Compound; Symmetry; Theory; Result; experiment
Sr4TeSe3; R3m, no. 160; r2SCAN+rVV10; "density 3.43 g/cm³; energy above competing phases 387 meV/atom; cohesive energy 4.21 eV/atom"; -
Mo2SbAs3O12; Pm, no. 6; r2SCAN; "density 4.81 g/cm³; energy above competing phases 27 meV/atom; cohesive energy 4.77 eV/atom"; -
Hf2GaC; P63/mmc; r2SCAN; "density 11.24 g/cm³; energy above competing phases 20 meV/atom; cohesive energy 6.69 eV/atom; states at Fermi level 0.25 per eV per atom"; -
Ba8Ta7O24; P3m1; r2SCAN; "density 8.10 g/cm³; energy above competing phases 46 meV/atom; cohesive energy 6.81 eV/atom; states at Fermi level 0.12 per eV per atom"; -
Tl3AsS3; Cm, no. 8; r2SCAN+rVV10; "density 6.45 g/cm³; energy above competing phases 340 meV/atom; cohesive energy 2.82 eV/atom; states at Fermi level 0.02 per eV per atom"; Tl3AsS3 (ellisite, R3m): density 7.18 g/cm³ (calculated from X-ray cell)
Ca2RuIrO6; P21/c; r2SCAN; "density 6.85 g/cm³; energy above competing phases 13 meV/atom; cohesive energy 5.44 eV/atom; states at Fermi level 0.05 per eV per atom"; -
Ca3PtIn3Ge2; P-62m, no. 189; r2SCAN; "density 6.49 g/cm³; energy above competing phases -29 meV/atom; cohesive energy 3.75 eV/atom; states at Fermi level 0.25 per eV per atom"; -
Ge2SiAs3; C2/m, no. 12; r2SCAN+rVV10; "density 4.71 g/cm³; energy above competing phases 4 meV/atom; cohesive energy 3.76 eV/atom"; -
MgZn2Se3; Cc, no. 9; r2SCAN; "density 4.55 g/cm³; energy above competing phases 12 meV/atom; cohesive energy 3.08 eV/atom"; -
InZrS2; P-3m1, no. 164; r2SCAN; "density 4.80 g/cm³; energy above competing phases 37 meV/atom; cohesive energy 4.81 eV/atom; states at Fermi level 0.42 per eV per atom"; -
Cu2O3; R-3c; r2SCAN+U; "density 6.18 g/cm³; energy above competing phases 168 meV/atom"; -
keatite silica; -; r2SCAN+rVV10; "density 2.54 g/cm³; energy above competing phases 17 meV/atom; cohesive energy 6.54 eV/atom"; "SiO2 (phase not stated): density 2.6 g/cm³ (298 K); SiO2 (quartz, P3121): cohesive energy 434 kcal/mol"